First-principles data

Within r²SCAN, a Mg_Mo center in MoC in P-6m2 is found to have a Mg Bader charge of 1.66 e, a magnetic moment on the Mg atom of 0 μ_B, a relaxation volume of 1.6 Å^3, a shortest magnesium-carbon distance of 2.30 Å and a shortest magnesium-molybdenum distance of 2.77 Å.

The H_i–Mg_Ga pair in zinc-blende GaP (charge 0, atom: Mg with 1 H at 1.94 Å and 3 P at 2.39 to 2.42 Å, part of the defect) was studied in r²SCAN, where its ground-state partial charge on magnesium from Bader analysis equals 1.54 e.

Within r²SCAN, migration of the magnesium interstitial in ZrSi2 in Cmcm (axes c < a < b) is found to have a Bader charge of Mg in the lowest-energy configuration of 1.55 e, a local magnetic moment on Mg in the most stable configuration of 0 μ_B, a ΔV_rel (ground state) of 22.1 Å^3, a closest Mg-Si contact in the lowest-energy structure of 2.36 Å and a closest Mg-Zr contact in the lowest-energy structure of 2.90 Å.

Within r²SCAN, the H_i–Sc_Mg pair in periclase (MgO) (charge 0, atom: Mg with 1 H at 1.82 Å and 6 O at 2.08 to 2.28 Å, 1.8 Å from the defect) is found to have a ground-state partial charge on magnesium from Bader analysis of 1.67 e and a defect-induced change in the Bader charge on magnesium of 0.00 e.

Within r2SCAN on r2SCAN+rVV10 geometries, a Mg atom (bonded to 2 C, and to 2 O of the surface) of intact adsorbed MgCp2 on clean anatase TiO2(101) (coverage 0.86 per nm²) (remark: partly dissociated, with a bond stretched by over 18%) is found to have an initial-state Bader charge of Mg (no core hole) of 1.66 e, a QTAIM charge of Mg in the presence of the core hole, including the hole's charge of 2.10 e and an adsorbate Bader electron gain in the core-hole state (overstates charge transfer) of 0.24.

C on O's site next to Mg on Hf's site in monoclinic HfO2 in P21/c (charge -2, on the O site with 3 Hf at 2.04 to 2.14 Å, atom: Mg with 6 O at 2.02 to 2.30 Å, part of the defect) was studied in r²SCAN, where its ground-state partial charge on magnesium from Bader analysis equals 1.70 e.

A Mg_i center in HfN in Fm-3m was studied in r²SCAN, where its Mg Bader charge equals 1.60 e, its magnetic moment on the Mg atom equals 0 μ_B, its relaxation volume equals 17.6 Å^3, its shortest magnesium-nitrogen distance equals 1.95 Å and its shortest magnesium-hafnium distance equals 2.36 Å.

Mg migration by the interstitial mechanism in NbC in Fm-3m was studied in r²SCAN, where its net Bader charge of the Mg atom in the transition state equals 1.56 e, its magnetic moment of Mg at the transition state equals 0 μ_B, its saddle-point relaxation volume equals 20.1 Å^3, its shortest Mg–C separation in the transition-state geometry equals 1.90 Å and its shortest Mg–Nb separation in the transition-state geometry equals 2.21 Å.